PBEsol on HSE06 geometries run on wurtzite aluminium nitride, rhenium atom occupying an aluminum lattice site (Re_Al), charge +3, spin 1/2, about Cs symmetry, nucleus: N with 1 Re at 1.89 Å and 3 Al at 2.01 to 2.02 Å, 1.89 Å from the atom with the most spin finished: ¹⁴N Fermi contact hyperfine constant = -1.32 MHz, nitrogen-14 anisotropic hyperfine parameter (A∥ − a)/2 = 4.39 MHz, quadrupolar coupling constant C_Q for nitrogen-14 = -1.06 MHz, atomic spin population (Voronoi partitioning) = 0.086 electrons
DD-PBE0 on HSE06 geometries run on wurtzite gallium mononitride (No. 186), complex formed by a lithium atom occupying a gallium lattice site and a boron atom occupying a gallium lattice site (Li_Ga–B_Ga), charge -1, spin 1/2, about C1 symmetry, nucleus: N with 1 B at 1.61 Å and 2 Ga at 2.01 to 2.02 Å, with the most spin finished: ¹⁴N Fermi contact hyperfine constant = 29.8 MHz, nitrogen-14 anisotropic hyperfine parameter (A∥ − a)/2 = 37.0 MHz, quadrupolar coupling constant C_Q for nitrogen-14 = 3.77 MHz, atomic spin population (Voronoi partitioning) = 0.785 electrons
r2SCAN on HSE06 geometries run on beta-trisilicon tetranitride, complex formed by a nitrogen vacancy defect and a hafnium atom occupying a silicon lattice site (v_N–Hf_Si), charge -2, spin 1/2, on the N site with 3 Si at a mean 1.74 Å, about Cs symmetry, nucleus: N with 3 Si at 1.71 to 1.82 Å, 3.84 Å from the atom with the most spin, mean of 2 alike (remark: in a test radical the isotropic part was over 25% off the all-electron value) finished: ¹⁴N Fermi contact hyperfine constant = 10.9 MHz, nitrogen-14 anisotropic hyperfine parameter (A∥ − a)/2 = 0.91 MHz
HSE run on BN (F-43m), Cu on B's site, charge -1, spin 1/2, about Cs symmetry, nucleus: N with 3 B at 1.49 to 1.51 Å and 1 Cu at 1.81 Å, 1.81 Å from the atom with the most spin finished: ¹⁴N Fermi contact hyperfine constant = 7.95 MHz, nitrogen-14 anisotropic hyperfine parameter (A∥ − a)/2 = 5.72 MHz, quadrupolar coupling constant C_Q for nitrogen-14 = -1.67 MHz, EFG asymmetry parameter η = 0.05, atomic spin population (Voronoi partitioning) = 0.087 electrons, PAW-sphere s spin population of the atom = 0.004 electrons
DD-PBE0 on HSE06 geometries run on sinoite (disilicon dinitride oxide), cobalt atom occupying a silicon lattice site (Co_Si), charge +1, spin 3, about C1 symmetry, nucleus: N with 2 Si at 1.75 to 1.76 Å and 1 Co at 1.90 Å, 1.9 Å from the atom with the most spin finished: ¹⁴N Fermi contact hyperfine constant = 10.1 MHz, nitrogen-14 anisotropic hyperfine parameter (A∥ − a)/2 = 5.26 MHz, quadrupolar coupling constant C_Q for nitrogen-14 = 4.00 MHz, atomic spin population (Voronoi partitioning) = 0.842 electrons